Simulation summary

Compound  Symmetry  Case  Method  Remark  Result
SrRu2O6  P-31m  (11-20) surface, 10.5 Å film  optB86b-vdW  doubtful: it includes the strain energy of another functional's geometry  surface energy per unit area 1.0 J/m2
KBrF4  I4/mcm  neutral F interstitial, 24-atom cell, from the pure elements  DFT-LDA  doubtful: it includes the strain energy of another functional's geometry  E_form 0.0 eV
TaNb4N5  Cm, monoclinic  substitutional O impurity at the N site (site 4 of 5), 6.67% O  DFT (PBEsol)  -  density of electronic states g(E) within roughly 0.4 eV on either side of the Fermi level 0.105 states/eV per atom
Cd3Hg2Se5 (11-20) surface  R3m, rhombohedral  6.5 Å film  DFT (PBEsol)  -  ionization energy 5.5 eV
ZrGa2-type TiAl2  -  substitutional Cu impurity at the Al site (site 3 of 3), 1 in 24  MS-PBEl  -  density of electronic states g(E) within roughly 0.4 eV on either side of the Fermi level 0.482 states/eV per atom
Ta3Si (100) surface  I-4, tetragonal  10.2 Å film  r2SCAN+SOC  doubtful: it includes the strain energy of another functional's geometry  surface energy per unit area 2.9 J/m2
In9Sn2Bi  P4/mmm, tetragonal  neutral Sn-on-In antisite (site 2 of 4), 24-atom cell, from the pure elements  DFT (PBEsol)  -  E_form 0.0 eV
HfAs  Cmcm  (010) surface, 9.7 Å film  r2SCAN+SOC  -  WF 4.4 eV
AgGa2Se4  I-4, tetragonal  substitutional Al impurity at the Ga site (site 1 of 2), 1 in 10  HSE06 hybrid DFT  doubtful: it relaxed to a cell whose proportions differ from the given one's by over 8%  substitutional energy -0.7 eV
Co3Ag2Cu2  I4mm  (100) surface, 6.6 Å film  HSE06 hybrid DFT  -  density of electronic states g(E) within roughly 0.2 eV on either side of the Fermi level 0.254 states/eV per atom; spin polarisation in the vicinity of the Fermi level -14.97 %; highest spin moment of any atom 2.255 μ_B
La3CoAl3Sn2  P-62m, hexagonal  -  r2SCAN meta-GGA  -  length of lattice vector a 7.499 Å; lattice parameter c 4.503 Å; calculated density 6.013 g/cm³; nearest-neighbor distance averaged over all atoms 2.853 Å; shortest interatomic distance 2.738 Å
CoInSn  P4/mbm, tetragonal  -  HSE06 hybrid DFT  doubtful: it includes the strain energy of another functional's geometry  formation energy from the elements 0.2 eV per atom